Q: What does PBEsol give for Zn$_{2}$LaSbO$_{6}$ (R-3)?
A: The formation enthalpy is -2.05 eV atom⁻¹.

Q: What does rev-vdW-DF2 give for Co$_{3}$SSe$_{2}$ (P4/nmm)?
A: The formation enthalpy is -0.35 eV atom⁻¹.

Task: estimate the PET-MAD-S 1.6 (machine-learned potential) result for Pb$_{5}$CdTe$_{6}$ (C2/m).
Answer: formation enthalpy -0.50 eV atom⁻¹

Task: estimate the PBEsol result for AlTaO4 (P-4m2) (remark: doubtful: it includes the strain energy of another functional's geometry).
Answer: formation enthalpy -2.83 eV atom⁻¹